Simulation summary

We ran DFT (r2SCAN) on the point defect B<sub>C</sub> (site 2 of 2) in TiMoC (R3m, #160) (substituted fraction x = 1/8) and found that its unit cell dimension a is 5.974 Å, its unit-cell parameter c is 14.85 Å, its average of the 6 shortest interatomic distances from the doping site is 2.149 Å and its volume change per atom is 0.803 %.
When Sc<sub>2</sub>Nb<sub>3</sub>C<sub>4</sub> (C2/m, #12) is calculated with MS1, the calculated energy gap is 0.00 eV.
When the point defect Vac<sub>Se</sub><sup>×</sup> (site 1 of 2) in MnSe (R-3m, #166) (Se-rich limit, 24-atom supercell) is calculated with WC (remark: not the ground state; doubtful: it includes the strain energy of another functional's geometry), the formation energy is 2.82 eV.
When Fr<sub>4</sub>Mg<sub>2</sub>SeS<sub>3</sub> (Cm, #8) is calculated with DFT (PBEsol), the calculated energy gap is 2.10 eV.
When SrPdAl<sub>3</sub> (100) (I4mm, #107) (13.0 Å slab) is calculated with hybrid DFT (HSE06), the workfunction is 3.82 eV.
We ran PET-OMAD-S (machine-learned potential) on CuGe<sub>2</sub>As<sub>3</sub> (010) (Imm2, #44) (17.7 Å slab) and found that its surface energy γ is 0.68 J/m².
When the point defect B<sub>i</sub><sup>×</sup> in Zr<sub>4</sub>Zn<sub>3</sub>Al (P4/mmm, #123) (simulation box of 32 atoms) is calculated with DFT (r2SCAN), the maximum change in position of a host atom is 0.134 Å.
We ran MACE-MPA-0 (machine-learned potential) on LaYSc<sub>2</sub>Cu<sub>4</sub>O<sub>8</sub> (C2/m, #12) and found that its volume per atom is 15.2 A^3/atom.